Computed values

Compound, Space group, Functional, Calculated direct band gap [eV]
CdHgSSe, R3m, hybrid DFT (HSE06), 0.681